First-principles data

formula & symmetry & system & method & theoretical density [g/cm³] & volumetric strain with respect to the ideal crystal with an equal number of sites (error bar of at least 0.5 percentage points) [%] \\
\hline
copper dialuminide (CuAl$_{2}$) & I4/mcm & Ta randomly substituted for Al, Al-site fraction 4%, overall site fraction 2.9/100 & DFT-PBEsol & 5.00 & -0.1 \\